{"formula": "ScHfPt6", "sg": "No. 123", "case": "neutral Sc vacancy (V_{Sc}), 32-atom cell, from the pure elements", "xc": "DFT (PBEsol)", "formation enthalpy [eV]": 5.30}
{"formula": "Sn5Ge6Si5", "sg": "No. 1", "case": "neutral Ge vacancy (V_{Ge}) (site 2 of 6), 32-atom cell, from the pure elements", "xc": "DFT (PBEsol)", "remark": "doubtful: a label or description may not fit the structure that was computed", "formation enthalpy [eV]": 1.13}
{"formula": "ZrSb", "sg": "No. 63", "case": "neutral H at an interstitial site (H_{i}), 36-atom cell, Sb-rich", "xc": "DFT (LDA)", "remark": "doubtful: it includes the strain energy of another functional's geometry", "formation enthalpy [eV]": -1.42}
{"formula": "Mo2SSe2Te", "sg": "No. 156", "case": "neutral Te vacancy (V_{Te}), 24-atom cell, from the pure elements", "xc": "rMS-RPBEl", "remark": "doubtful: it includes the strain energy of another functional's geometry", "formation enthalpy [eV]": 1.87}
{"formula": "CdHg3Te4", "sg": "R3m", "case": "neutral Hg vacancy (site 1 of 3), 32-atom cell, from the pure elements", "xc": "PET-MAD-S 1.6+D3(BJ) (machine-learned potential)", "formation enthalpy [eV]": 1.49}
{"formula": "Ca2Cu3ZnGe4", "sg": "No. 115", "case": "neutral B at an interstitial site (B_{i}), 30-atom cell, from the pure elements", "xc": "DFT (PBEsol)", "formation enthalpy [eV]": 2.50}
{"formula": "stannite-type MgCu2SnSe4", "case": "neutral Sn vacancy (V_{Sn}), 32-atom cell, from the pure elements", "xc": "MACE-MPA-0 (machine-learned potential)", "formation enthalpy [eV]": 2.79}
{"formula": "Zn5SSe2Te2", "sg": "No. 8", "case": "neutral Zn vacancy (V_{Zn}) (next to 1 Se and 3 Te), 30-atom cell, from the pure elements", "xc": "MS1", "remark": "doubtful: it includes the strain energy of another functional's geometry", "formation enthalpy [eV]": 2.52}
{"formula": "Hf5Mo5Ge6", "sg": "No. 150", "case": "neutral Mo vacancy (V_{Mo}) (13-fold site), 32-atom cell, from the pure elements", "xc": "DFT (r2SCAN)", "formation enthalpy [eV]": 1.12}
{"formula": "Sn2Si4C3Ge3", "sg": "No. 1", "case": "neutral Si vacancy (V_{Si}) (site 4 of 4), 24-atom cell, from the pure elements", "xc": "vdW-DF2", "remark": "doubtful: it includes the strain energy of another functional's geometry", "formation enthalpy [eV]": -1.54}
{"formula": "CoZnSnO4", "sg": "No. 74", "case": "neutral Sn on the Co site (Sn_{Co}), 28-atom cell, from the pure elements", "xc": "DFT (PBEsol)", "formation enthalpy [eV]": -0.04}
{"formula": "Ti3WSi8", "sg": "No. 21", "case": "neutral Ti vacancy (V_{Ti}) (site 1 of 2), 24-atom cell, from the pure elements", "xc": "DFT (r2SCAN)", "formation enthalpy [eV]": 3.56}